Simulation summary

crystal	space group	functional	energy of mixing from Na3BS3 and Na3BSe3 in the C2/c structure [meV/atom]
BNa₃S₂Se	No. 15	DFT (PBEsol)	2.333